LAK with a full core hole on r2SCAN geometries gives an O atom (neighbours Ga at 1.88 Å (which has 5 O), Zn at 1.98 Å (6 O), Ga at 1.99 Å (5 O), Zn at 2.13 Å (5 O)) in amorphous oxide of Ga and Zn in the atomic ratio 2:1 (pristine, quenched model 3, 1 eV broadening, energies calibrated against the measured ZnO peak) (remark: not checked against measurements; a learned potential made the glass) an absolute height of the 1st of 3 peaks in the oxygen K-edge absorption spectrum of 1.08 Mb, a σ_peak (O K-edge, 2nd of 3 peaks) of 0.99 Mb and a maximum cross-section of the 3rd of 3 peaks in the O K-edge absorption spectrum of 0.31 Mb.
r2SCAN with half a core hole predicts that an O atom (neighbours In at 2.08 Å (which has 5 O), In at 2.12 Å (5 O), In at 2.15 Å (6 O); 3.88 Å from the defect) at an O vacancy (charge 0; the missing O was bonded to 3 In; nearest metals In at 1.6 Å, In at 1.7 Å, In at 2.0 Å and In at 3.8 Å) in amorphous oxide of In and Zn in the atomic ratio 5:1 (1 eV line broadening, absolute energy scale set by the measured peak of ZnO) (remark: not checked against measurements; a learned potential made the glass) has an absolute height of the 1st of 4 peaks in the oxygen K-edge absorption spectrum of 0.87 Mb, a σ_peak (O K-edge, 2nd of 4 peaks) of 0.85 Mb, a maximum cross-section of the 3rd of 4 peaks in the O K-edge absorption spectrum of 0.92 Mb and an O K-edge XAS intensity at the top of peak 4 of 4 (as a cross section) of 0.52 Mb.
r2SCAN with a full core hole predicts that the mean spectrum of 8 random O atoms in amorphous-phase Ga₂O₃ (pristine, quenched model 8, 1 eV broadening, energies calibrated against the measured ZnO peak) (remark: not checked against measurements; a learned potential made the glass) has an absolute height of the 1st of 2 peaks in the oxygen K-edge absorption spectrum of 1.14 Mb and a σ_peak (O K-edge, 2nd of 2 peaks) of 0.76 Mb.
LAK with a full core hole on r2SCAN geometries gives an O atom (neighbours In at 2.22 Å (which has 5 O), In at 2.24 Å (5 O), Ga at 2.24 Å (5 O), In at 2.30 Å (5 O); 2.42 Å from the defect) at an O vacancy (charge +2; the missing O was bonded to 2 In and 1 Ga; nearest metals In at 1.9 Å, In at 2.3 Å, Ga at 2.6 Å, Ga at 3.1 Å and In at 3.2 Å) in amorphous oxide of In and Ga in the atomic ratio 1:1 (1 eV line broadening, absolute energy scale set by the measured peak of ZnO) (remark: not checked against measurements; a learned potential made the glass) an absolute height of the 1st of 2 peaks in the oxygen K-edge absorption spectrum of 1.26 Mb and a σ_peak (O K-edge, 2nd of 2 peaks) of 0.88 Mb.
r2SCAN with a full core hole gives an O atom (neighbours Ga at 1.83 Å (which has 4 O), Ga at 1.86 Å (4 O), In at 2.07 Å (5 O)) in amorphous oxide of In and Ga in the atomic ratio 1:5 (pristine, quenched model 6, 1 eV broadening, energies calibrated against the measured ZnO peak) (remark: not checked against measurements; a learned potential made the glass) an absolute height of the 1st of 4 peaks in the oxygen K-edge absorption spectrum of 1.12 Mb, a σ_peak (O K-edge, 2nd of 4 peaks) of 0.96 Mb, a maximum cross-section of the 3rd of 4 peaks in the O K-edge absorption spectrum of 0.67 Mb and an O K-edge XAS intensity at the top of peak 4 of 4 (as a cross section) of 0.40 Mb.
r2SCAN with a full core hole predicts that an O atom (neighbours Zn at 1.88 Å (which has 4 O), Zn at 1.97 Å (4 O), Zn at 2.01 Å (4 O), Zn at 2.06 Å (4 O)) in amorphous oxide of Ga and Zn in the atomic ratio 1:5 (pristine, quenched model 1, 1 eV broadening, energies calibrated against the measured ZnO peak) (remark: not checked against measurements; a learned potential made the glass) has an absolute height of the 1st of 3 peaks in the oxygen K-edge absorption spectrum of 1.21 Mb, a σ_peak (O K-edge, 2nd of 3 peaks) of 0.38 Mb and a maximum cross-section of the 3rd of 3 peaks in the O K-edge absorption spectrum of 0.43 Mb.
LAK with a full core hole on r2SCAN geometries predicts that an O atom (neighbours Ga at 1.81 Å (which has 4 O), Ga at 1.85 Å (4 O), Zn at 1.99 Å (5 O)) in non-crystalline In–Ga–Zn oxide with [In]:[Ga]:[Zn] = 1:4:1 (pristine, quenched model 1, 1 eV broadening, energies calibrated against the measured ZnO peak) (remark: not checked against measurements; a learned potential made the glass) has an absolute height of the 1st of 3 peaks in the oxygen K-edge absorption spectrum of 1.02 Mb, a σ_peak (O K-edge, 2nd of 3 peaks) of 1.10 Mb and a maximum cross-section of the 3rd of 3 peaks in the O K-edge absorption spectrum of 0.51 Mb.
LAK with a full core hole on r2SCAN geometries gives an O atom (neighbours Ga at 1.80 Å (which has 4 O), In at 2.13 Å (5 O), In at 2.20 Å (5 O); 2.74 Å from the defect) at an O vacancy (charge 0; the missing O was bonded to 2 In and 2 Ga; nearest metals Ga at 1.8 Å, In at 1.9 Å, Ga at 2.4 Å, In at 2.6 Å and Ga at 3.4 Å) in low-density a-InGaZnO₄ (ρ = 5.53 g/cm³) (1 eV line broadening, absolute energy scale set by the measured peak of ZnO) (remark: not checked against measurements; a learned potential made the glass) an absolute height of the 1st of 3 peaks in the oxygen K-edge absorption spectrum of 1.17 Mb, a σ_peak (O K-edge, 2nd of 3 peaks) of 0.97 Mb and a maximum cross-section of the 3rd of 3 peaks in the O K-edge absorption spectrum of 0.40 Mb.
r2SCAN with a full core hole predicts that an O atom (neighbours Zn at 2.00 Å (which has 4 O), Zn at 2.07 Å (5 O), In at 2.11 Å (5 O), In at 2.17 Å (6 O)) in amorphous oxide of In and Zn in the atomic ratio 1:2 (pristine, quenched model 4, 1 eV broadening, energies calibrated against the measured ZnO peak) (remark: not checked against measurements; a learned potential made the glass) has an absolute height of the 1st of 3 peaks in the oxygen K-edge absorption spectrum of 0.85 Mb, a σ_peak (O K-edge, 2nd of 3 peaks) of 0.81 Mb and a maximum cross-section of the 3rd of 3 peaks in the O K-edge absorption spectrum of 0.84 Mb.
LAK with a full core hole on r2SCAN geometries gives an O atom (neighbours Ga at 1.82 Å (which has 4 O), Ga at 1.86 Å (4 O), Zn at 1.91 Å (3 O); 3.62 Å from the defect) at an O vacancy (charge 0; the missing O was bonded to 2 Ga and 1 Zn; nearest metals Ga at 0.9 Å, Ga at 2.0 Å, Zn at 2.2 Å, Zn at 2.9 Å and Ga at 3.2 Å) in non-crystalline In–Ga–Zn oxide with [In]:[Ga]:[Zn] = 2:3:1 (1 eV line broadening, absolute energy scale set by the measured peak of ZnO) (remark: not checked against measurements; a learned potential made the glass; includes a lasting rearrangement of the glass) an absolute height of the 1st of 2 peaks in the oxygen K-edge absorption spectrum of 1.22 Mb and a σ_peak (O K-edge, 2nd of 2 peaks) of 0.40 Mb.
r2SCAN with a full core hole predicts that an O atom (neighbours Ga at 1.90 Å (which has 4 O), Ga at 1.99 Å (4 O), In at 2.26 Å (6 O), In at 2.41 Å (6 O)) in non-crystalline In–Ga–Zn oxide with [In]:[Ga]:[Zn] = 3:2:1 (pristine, quenched model 3, 1 eV broadening, energies calibrated against the measured ZnO peak) (remark: not checked against measurements; a learned potential made the glass) has an absolute height of the 1st of 2 peaks in the oxygen K-edge absorption spectrum of 1.25 Mb and a σ_peak (O K-edge, 2nd of 2 peaks) of 1.05 Mb.
r2SCAN with half a core hole gives an O atom (of a hydroxyl; neighbours Ga at 1.87 Å (which has 5 O), Ga at 1.94 Å (5 O); H at 0.994 Å; 0.99 Å from the defect) at interstitial H (charge +1; as a hydroxyl; nearest metals Ga at 2.4 Å, Ga at 2.4 Å, Ga at 2.6 Å, Zn at 2.7 Å and Zn at 3.1 Å) in amorphous oxide of Ga and Zn in the atomic ratio 5:1 (1 eV line broadening, absolute energy scale set by the measured peak of ZnO) (remark: not checked against measurements; a learned potential made the glass) an absolute height of the 1st of 2 peaks in the oxygen K-edge absorption spectrum of 0.80 Mb and a σ_peak (O K-edge, 2nd of 2 peaks) of 1.36 Mb.